First-principles data

PET-OMAD-S (machine-learned potential) predicts that Sc10Ga3As3 (P-62m, #189) has a bulk modulus of 80 GPa.

DFT-PBEsol predicts that Ti3SnC (Pm-3m) has a bulk modulus of 162 GPa.

PET-MAD-S 1.6 (machine-learned potential) predicts that BaAuZnIn (R3m, #160) has a bulk modulus of 49 GPa.

MACE-MPA-0 (machine-learned potential) predicts that Ni2AgCuIn2 (P3m1, #156) has a bulk modulus of 111 GPa.

DFT-PBEsol predicts that Rb2MnHgCl6 (Fm-3m, #225) (remark: not the ground state) has a bulk modulus of 36 GPa.

MACE-MPA-0 (machine-learned potential) gives Ni3AuBi8 (R-3, #148) a bulk modulus of 62 GPa.

r²SCAN+D3(BJ) predicts that CuAsO2 (P-1) has a bulk modulus of 41 GPa.

DFT-r2SCAN gives CoCu3Ni (Cm) a bulk modulus of 175 GPa.

r²SCAN+rVV10 predicts that MnPtSeS3 (Pm, #6) (remark: not the ground state) has a bulk modulus of 39 GPa.

DFT-PBEsol predicts that Ir2CoNi (I4/mmm, #139) has a bulk modulus of 307 GPa.

DFT-PBEsol gives InAl2B2As5 (Cm, #8) a bulk modulus of 82 GPa.

PET-MAD-S 1.6 (machine-learned potential) gives Sc2In2S (R-3m, #166) a bulk modulus of 64 GPa.

DFT-HSE06 gives Cs4MgAs2 (R-3m, #166) a bulk modulus of 11 GPa.

SevenNet-0+D3(BJ) (machine-learned potential) gives ordered YSe0.25S1.75 (P1, #1) a bulk modulus of 69 GPa.

PET-OMAD-S (machine-learned potential) gives Y2Ru4BCP2 (C2/m, #12) a bulk modulus of 192 GPa.

MACE-MPA-0 (machine-learned potential) predicts that MgYPd5AsP (P4mm, #99) has a bulk modulus of 115 GPa.

DFT-PBEsol gives Y3FeAg (P21/m, #11) a bulk modulus of 62 GPa.

PET-MAD-S 1.6 (machine-learned potential) predicts that Rb2Be8AsP5 (P2/m, #10) has a bulk modulus of 66 GPa.

DFT-PBEsol gives SrAgZn2In (Imm2, #44) a bulk modulus of 57 GPa.

DFT-r2SCAN gives TiV5 (P2/m, #10) a bulk modulus of 172 GPa.

PET-MAD-S 1.6+D3(BJ) (machine-learned potential) gives BaAuSbTe3 (P21/m, #11) a bulk modulus of 31 GPa.

PET-OMat-S (machine-learned potential) gives Mn4Fe2PtNi3 (P4mm, #99) a bulk modulus of 178 GPa.

PET-MAD-S 1.6 (machine-learned potential) gives ordered NbAs0.5P0.5 (Cm, #8) a bulk modulus of 163 GPa.

DFT-PBEsol gives Zr3SnN (Cmcm, #63) a bulk modulus of 146 GPa.

PET-OMAD-S+D3(BJ) (machine-learned potential) gives NaLi2Ca6N3Te3 (C2/m) a bulk modulus of 61 GPa.

DFT-PBEsol predicts that RuPd3Ni2 (P2/m, #10) (remark: doubtful: it relaxed to a cell whose proportions differ from the given one's by over 8%) has a bulk modulus of 229 GPa.

PET-OMAD-S+D3(BJ) (machine-learned potential) gives Au2SnS2Te (Cmc21, #36) (remark: doubtful: it relaxed to a cell whose proportions differ from the given one's by over 8%) a bulk modulus of 34 GPa.

MACE-MPA-0 (machine-learned potential) predicts that Al3Ga3PAs2Sb3 (Cm, #8) has a bulk modulus of 58 GPa.

MACE-MPA-0 (machine-learned potential) predicts that AgSnBi (R-3m) has a bulk modulus of 28 GPa.

MACE-MPA-0 (machine-learned potential) predicts that Hf3Sc3Mn2Ru4 (I4/mmm, #139) has a bulk modulus of 115 GPa.

MACE-MPA-0 (machine-learned potential) predicts that CsRbFeH4 (I-4m2) has a bulk modulus of 14 GPa.

DFT-PBEsol gives Sc3Ta2NbC6 (C2/m) a bulk modulus of 245 GPa.